DFT results

Within B3LYP, tetragonal KRbH₂ in P4/mmm, #123 (remark: doubtful: it includes the strain energy of another functional's geometry) is found to have an enthalpy of mixing ΔH_mix from the Fm3̄m end members RbH and KH of 9.472 meV atom⁻¹.